DFT results

the gas-phase reaction In(OiPr)3 → InH(OiPr)2 + Me2CO / transition-state theory on ωB97M-V//PBE0-D3(BJ) (remark: not checked against measurements) / log10 k_uni (s⁻¹) in the high-pressure limit at 200 °C: 0.6 / log10 k_uni (s⁻¹) in the high-pressure limit at 300 °C: 3.0 / log10 k_uni (s⁻¹) in the high-pressure limit at 400 °C: 4.8
the gas-phase reaction Sb(NEtMe)3 → Sb(NHMe)(NEtMe)2 + C2H4 / transition-state theory on PBE0-D3(BJ) (remark: not checked against measurements) / log10 k_uni (s⁻¹) in the high-pressure limit at 200 °C: -14.8 / log10 k_uni (s⁻¹) in the high-pressure limit at 300 °C: -9.9 / log10 k_uni (s⁻¹) in the high-pressure limit at 400 °C: -6.4
gas-phase reaction Si(NHEt)(NMe2)3 → SiH(NMe2)3 + HN=CHMe / transition-state theory on ωB97M(2)//PBE0-D3(BJ) (remark: not checked against measurements) / log10 k_uni (s⁻¹) in the high-pressure limit at 200 °C: -22.9 / log10 k_uni (s⁻¹) in the high-pressure limit at 300 °C: -16.7 / log10 k_uni (s⁻¹) in the high-pressure limit at 400 °C: -12.3
gas-phase reaction WHCl4 → WCl3 + HCl / transition-state theory on PBE0-D3(BJ) (remark: not checked against measurements; the products need a change of spin) / log10 k_uni (s⁻¹) in the high-pressure limit at 200 °C: -5.9 / log10 k_uni (s⁻¹) in the high-pressure limit at 300 °C: -2.4 / log10 k_uni (s⁻¹) in the high-pressure limit at 400 °C: 0.1
gas-phase reaction PH2Ph → PH + C6H6 / transition-state theory on ωB97M-V//PBE0-D3(BJ) (remark: not checked against measurements; spin-contaminated; a structure keeps a stray imaginary mode; the products need a change of spin) / log10 k_uni (s⁻¹) in the high-pressure limit at 200 °C: -15.3 / log10 k_uni (s⁻¹) in the high-pressure limit at 300 °C: -10.3 / log10 k_uni (s⁻¹) in the high-pressure limit at 400 °C: -6.8
gas-phase reaction SeH(NCO) → Se + HNCO / transition-state theory on r²SCAN-D4//PBE0-D3(BJ) (remark: not checked against measurements; the products need a change of spin) / log10 k_uni (s⁻¹) in the high-pressure limit at 200 °C: -5.4 / log10 k_uni (s⁻¹) in the high-pressure limit at 300 °C: -2.2 / log10 k_uni (s⁻¹) in the high-pressure limit at 400 °C: 0.1
gas-phase reaction TaCl4(NHMe) → TaHCl4 + HN=CH2 / transition-state theory on r²SCAN-D4//PBE0-D3(BJ) (remark: not checked against measurements; the saddle lies below the separated products) / log10 k_uni (s⁻¹) in the high-pressure limit at 200 °C: -8.2 / log10 k_uni (s⁻¹) in the high-pressure limit at 300 °C: -4.5 / log10 k_uni (s⁻¹) in the high-pressure limit at 400 °C: -1.9
gas-phase reaction GeH3(iPr) → GeH2 + C3H8 / transition-state theory on r²SCAN-D4//PBE0-D3(BJ) (remark: not checked against measurements) / log10 k_uni (s⁻¹) in the high-pressure limit at 200 °C: -11.5 / log10 k_uni (s⁻¹) in the high-pressure limit at 300 °C: -7.1 / log10 k_uni (s⁻¹) in the high-pressure limit at 400 °C: -4.0
gas-phase reaction BiH2(NMe2) → BiH3 + MeN=CH2 / transition-state theory on PBE0-D3(BJ) (remark: not checked against measurements) / log10 k_uni (s⁻¹) in the high-pressure limit at 200 °C: -15.3 / log10 k_uni (s⁻¹) in the high-pressure limit at 300 °C: -10.3 / log10 k_uni (s⁻¹) in the high-pressure limit at 400 °C: -6.7
the gas-phase reaction ZnH(NHtBu) → Zn + tBuNH2 / transition-state theory on PBE0-D3(BJ) (remark: not checked against measurements) / log10 k_uni (s⁻¹) in the high-pressure limit at 200 °C: -14.5 / log10 k_uni (s⁻¹) in the high-pressure limit at 300 °C: -9.6 / log10 k_uni (s⁻¹) in the high-pressure limit at 400 °C: -6.2
gas-phase reaction SiH3(StBu) → SiH2 + tBuSH / transition-state theory on r²SCAN-D4//PBE0-D3(BJ) (remark: not checked against measurements; the saddle lies below the separated products) / log10 k_uni (s⁻¹) in the high-pressure limit at 200 °C: -14.6 / log10 k_uni (s⁻¹) in the high-pressure limit at 300 °C: -8.9 / log10 k_uni (s⁻¹) in the high-pressure limit at 400 °C: -5.0
gas-phase reaction Mo(NtBu)2(StBu)2 → Mo(NtBu)2(SH)(StBu) + Me2C=CH2 / transition-state theory on r²SCAN-D4//ωB97M-V (remark: not checked against measurements) / log10 k_uni (s⁻¹) in the high-pressure limit at 200 °C: -5.2 / log10 k_uni (s⁻¹) in the high-pressure limit at 300 °C: -1.7 / log10 k_uni (s⁻¹) in the high-pressure limit at 400 °C: 0.7
gas-phase reaction Mg(nPr)2 → MgH(nPr) + propene / transition-state theory on r²SCAN-D4//PBE0-D3(BJ) (remark: not checked against measurements) / log10 k_uni (s⁻¹) in the high-pressure limit at 200 °C: 0.9 / log10 k_uni (s⁻¹) in the high-pressure limit at 300 °C: 3.1 / log10 k_uni (s⁻¹) in the high-pressure limit at 400 °C: 4.7
gas-phase reaction HfCl3(NEtMe) → HfCl3(NHMe) + C2H4 / transition-state theory on PBE0-D3(BJ) (remark: not checked against measurements) / log10 k_uni (s⁻¹) in the high-pressure limit at 200 °C: -22.1 / log10 k_uni (s⁻¹) in the high-pressure limit at 300 °C: -15.9 / log10 k_uni (s⁻¹) in the high-pressure limit at 400 °C: -11.6
the gas-phase reaction Ti(C5Me5)(OMe)3 → Ti(C5Me5)H(OMe)2 + HCHO / transition-state theory on r²SCAN-D4//PBE0-D3(BJ) (remark: not checked against measurements; the saddle lies below the separated products) / log10 k_uni (s⁻¹) in the high-pressure limit at 200 °C: -11.5 / log10 k_uni (s⁻¹) in the high-pressure limit at 300 °C: -7.2 / log10 k_uni (s⁻¹) in the high-pressure limit at 400 °C: -4.2
the gas-phase reaction Ti(NMe2)3(OiPr) → Ti(NMe2)3(OH) + propene / transition-state theory on ωB97M(2)//PBE0-D3(BJ) (remark: not checked against measurements) / log10 k_uni (s⁻¹) in the high-pressure limit at 200 °C: -16.0 / log10 k_uni (s⁻¹) in the high-pressure limit at 300 °C: -10.8 / log10 k_uni (s⁻¹) in the high-pressure limit at 400 °C: -7.1
the gas-phase reaction GeH3(OMe) → GeH2 + MeOH / transition-state theory on ωB97M(2)//PBE0-D3(BJ) (remark: not checked against measurements) / log10 k_uni (s⁻¹) in the high-pressure limit at 200 °C: -13.0 / log10 k_uni (s⁻¹) in the high-pressure limit at 300 °C: -8.4 / log10 k_uni (s⁻¹) in the high-pressure limit at 400 °C: -5.1
the gas-phase reaction ZnCl(OEt) → ZnHCl + MeCHO / transition-state theory on PBE0-D3(BJ) (remark: not checked against measurements) / log10 k_uni (s⁻¹) in the high-pressure limit at 200 °C: -2.7 / log10 k_uni (s⁻¹) in the high-pressure limit at 300 °C: 0.1 / log10 k_uni (s⁻¹) in the high-pressure limit at 400 °C: 2.1
gas-phase reaction Zr(iPr)(NMe2)3 → ZrH(NMe2)3 + propene / transition-state theory on r²SCAN-D4//PBE0-D3(BJ) (remark: not checked against measurements) / log10 k_uni (s⁻¹) in the high-pressure limit at 200 °C: -0.8 / log10 k_uni (s⁻¹) in the high-pressure limit at 300 °C: 1.5 / log10 k_uni (s⁻¹) in the high-pressure limit at 400 °C: 3.2
the gas-phase reaction AlCl2(OtBu) → AlCl2(OH) + Me2C=CH2 / transition-state theory on PBE0-D3(BJ) (remark: not checked against measurements) / log10 k_uni (s⁻¹) in the high-pressure limit at 200 °C: -11.4 / log10 k_uni (s⁻¹) in the high-pressure limit at 300 °C: -7.0 / log10 k_uni (s⁻¹) in the high-pressure limit at 400 °C: -3.8
gas-phase reaction MoHCl3(NCMe)2 → MoCl2(NCMe)2 + HCl, NCMe: acetonitrile / transition-state theory on PBE0-D3(BJ) (remark: not checked against measurements; the products need a change of spin) / log10 k_uni (s⁻¹) in the high-pressure limit at 200 °C: 0.0 / log10 k_uni (s⁻¹) in the high-pressure limit at 300 °C: 2.5 / log10 k_uni (s⁻¹) in the high-pressure limit at 400 °C: 4.2
gas-phase reaction Al(NiPr2)3 → Al(NHiPr)(NiPr2)2 + propene / transition-state theory on ωB97M(2)//PBE0-D3(BJ) (remark: not checked against measurements) / log10 k_uni (s⁻¹) in the high-pressure limit at 200 °C: -17.3 / log10 k_uni (s⁻¹) in the high-pressure limit at 300 °C: -12.0 / log10 k_uni (s⁻¹) in the high-pressure limit at 400 °C: -8.3
gas-phase reaction Ta(vinyl)F4 → TaHF4 + C2H2 / transition-state theory on ωB97M(2)//PBE0-D3(BJ) (remark: not checked against measurements) / log10 k_uni (s⁻¹) in the high-pressure limit at 200 °C: -8.9 / log10 k_uni (s⁻¹) in the high-pressure limit at 300 °C: -5.0 / log10 k_uni (s⁻¹) in the high-pressure limit at 400 °C: -2.3
gas-phase reaction AlMe2(StBu) → AlMe2(SH) + Me2C=CH2 / transition-state theory on ωB97M-V//PBE0-D3(BJ) (remark: not checked against measurements) / log10 k_uni (s⁻¹) in the high-pressure limit at 200 °C: -11.9 / log10 k_uni (s⁻¹) in the high-pressure limit at 300 °C: -7.3 / log10 k_uni (s⁻¹) in the high-pressure limit at 400 °C: -4.1
gas-phase reaction Sn(OEt)2 → Sn(OH)(OEt) + C2H4 / transition-state theory on ωB97M-V//PBE0-D3(BJ) (remark: not checked against measurements) / log10 k_uni (s⁻¹) in the high-pressure limit at 200 °C: -15.5 / log10 k_uni (s⁻¹) in the high-pressure limit at 300 °C: -10.3 / log10 k_uni (s⁻¹) in the high-pressure limit at 400 °C: -6.7
gas-phase reaction CrO2(OiPr)2 → CrO2(OH)(OiPr) + propene / transition-state theory on CCSD(T)//PBE0-D3(BJ) (remark: not checked against measurements) / log10 k_uni (s⁻¹) in the high-pressure limit at 200 °C: -10.8 / log10 k_uni (s⁻¹) in the high-pressure limit at 300 °C: -6.5 / log10 k_uni (s⁻¹) in the high-pressure limit at 400 °C: -3.4
gas-phase reaction AlCl2(OiPr) → AlCl2(OH) + propene / transition-state theory on ωB97M-V//PBE0-D3(BJ) (remark: not checked against measurements) / log10 k_uni (s⁻¹) in the high-pressure limit at 200 °C: -13.5 / log10 k_uni (s⁻¹) in the high-pressure limit at 300 °C: -8.7 / log10 k_uni (s⁻¹) in the high-pressure limit at 400 °C: -5.3
the gas-phase reaction Sb(NEt2)3 → SbH(NEt2)2 + EtN=CHMe / transition-state theory on PBE0-D3(BJ) (remark: not checked against measurements) / log10 k_uni (s⁻¹) in the high-pressure limit at 200 °C: -13.9 / log10 k_uni (s⁻¹) in the high-pressure limit at 300 °C: -9.1 / log10 k_uni (s⁻¹) in the high-pressure limit at 400 °C: -5.7
gas-phase reaction Ga(NEt2) → Ga(NHEt) + C2H4 / transition-state theory on PBE0-D3(BJ) (remark: not checked against measurements; a lower saddle may have been missed) / log10 k_uni (s⁻¹) in the high-pressure limit at 200 °C: -16.1 / log10 k_uni (s⁻¹) in the high-pressure limit at 300 °C: -10.9 / log10 k_uni (s⁻¹) in the high-pressure limit at 400 °C: -7.3
the gas-phase reaction GeH3F → GeH2 + HF / transition-state theory on ωB97M-V//PBE0-D3(BJ) (remark: not checked against measurements) / log10 k_uni (s⁻¹) in the high-pressure limit at 200 °C: -14.0 / log10 k_uni (s⁻¹) in the high-pressure limit at 300 °C: -9.1 / log10 k_uni (s⁻¹) in the high-pressure limit at 400 °C: -5.6
gas-phase reaction ZnHBr → Zn + HBr / transition-state theory on PBE0-D3(BJ) (remark: not checked against measurements) / log10 k_uni (s⁻¹) in the high-pressure limit at 200 °C: -14.7 / log10 k_uni (s⁻¹) in the high-pressure limit at 300 °C: -9.7 / log10 k_uni (s⁻¹) in the high-pressure limit at 400 °C: -6.1
gas-phase reaction SbH2(OiPr) → SbH2(OH) + propene / transition-state theory on r²SCAN-D4//PBE0-D3(BJ) (remark: not checked against measurements) / log10 k_uni (s⁻¹) in the high-pressure limit at 200 °C: -11.2 / log10 k_uni (s⁻¹) in the high-pressure limit at 300 °C: -6.8 / log10 k_uni (s⁻¹) in the high-pressure limit at 400 °C: -3.7